* Ca3S5O (space group Imm2): DFT-PBEsol volume 21.6 Å³ per atom
* In₂Al₂NP₃ (space group Pmm2), germanium replacing phosphorus (Ge_P) (site 1 of 2), 1 in 12: r²SCAN+D3(BJ) substitution energy 2.12 eV
* (100)-oriented YAgSe₂ surface (space group P-42₁m), 16.6 Å film: r²SCAN+rVV10 ionization potential 6.07 eV
* Mo6CoPt (space group P4/mmm), neutral Mo-on-Co antisite, 32-atom cell: DFT-PBEsol density of states within about 0.4 eV of the Fermi level 0.994 states/eV per atom, spin polarisation near the Fermi level -3.60 %, net spin moment of the cell 1.494 μB, largest spin moment on one atom 0.452 μB
* (100)-oriented CaAg₂SiSe₄ surface (space group I222), 10.6 Å film: DFT-PBEsol (remark: doubtful: the cells may differ in a second way, such as a distortion that only some of them made, so their differences needn't come from the stated change) surface energy 0.22 J/m²
* Mg₂Ga₃AlO₈ (space group R3m), neutral magnesium on the gallium site (Mg_Ga), 28-atom cell, from the pure elements: DFT-HSE06 (remark: doubtful: it includes the strain energy of another functional's geometry) defect formation energy 1.22 eV
* Zr₅Al₃N (space group P6₃/mcm), germanium replacing aluminum (Ge_Al), 1 in 12: PET-OMat-S (machine-learned potential) substitution energy -1.02 eV
* CaLa4Y (space group P4/mmm), (110) surface, 10.4 Å film: DFT-PBEsol surface energy 0.84 J/m²
* Bi2S2Se (space group Immm), (010) surface, 11.1 Å film: LAK (remark: doubtful: it includes the strain energy of another functional's geometry) surface energy 0.16 J/m²
* Sr₂CaPbS₄ (space group P2/m), aluminum replacing lead (Al_Pb), 16.7% Al: r²SCAN+rVV10 net spin moment of the cell 1 μB, largest spin moment on one atom 0.440 μB
* A15 Nb₃Al, gallium replacing aluminum (Ga_Al), 25% Ga: DFT-r2SCAN lattice constant a 5.178 Å, change in volume per atom -0.365 %
* (10-10)-oriented RuRh₃ surface (space group P6₃/mmc), 9.3 Å film: DFT-HSE06 (remark: doubtful: it includes the strain energy of another functional's geometry) surface energy 2.40 J/m²
* Sc₁₀TaGe₅ (space group C2/m), close pair: PET-MAD-S 1.6 (machine-learned potential) interaction energy of the pair (negative for attraction) -0.381 eV
* RuPS (space group P21/c): BLYP (remark: doubtful: it includes the strain energy of another functional's geometry) energy of formation -0.40 eV per atom
* GeRhTe3 (space group R-3), sheet, 1 layer: HSE06+D3 cleavage energy 0.26 J/m²
* CuHgSI (space group Pna21), (010) surface, 4.2 Å film: DFT-PBEsol electron affinity 3.83 eV